DFT results

Compound; Symmetry; System; Theory; Remark; Electron effective mass [m₀]
CdZn₃Ge₂Si₂O₁₂; P1, no. 1; -; r2SCAN; -; 0.28
TiSnSrBaO₆; Pmmm, no. 47; -; PBEsol; -; 0.40
Ge₂Sb₄Se₃Te₅; Cm, no. 8; -; LDA; doubtful; 0.15
LiNa₂N₃C₃O₃; Cm, no. 8; -; PBE; -; 0.67
molybdenum dibromide dioxide (MoO₂Br₂); Cc, no. 9; freestanding sheet, 2 layers; rev-vdW-DF2; -; 0.66
ordered In₀.₅Ga₀.₅S; P3̄m1, no. 164; freestanding sheet, 2 layers; PBE+D3(BJ); -; 0.21
ordered Ga₀.₇₅In₀.₂₅N; Cm, no. 8; -; mBJ; -; 0.20
SnGeSi₂O₈; Pm, no. 6; -; PBEsol; -; 0.32
Zn₄Li₄Sb₃P; P4̄3m, no. 215; -; PBEsol; doubtful; 0.07
BiPb₂Sb₃O₆S₆; P1, no. 1; -; PBEsol; doubtful; 0.74
PbCd5S5Te; Cm; -; PBEsol; -; 0.38
TiHfBr₅Cl₃; P1, no. 1; -; PBE+D3(BJ); doubtful; 3.73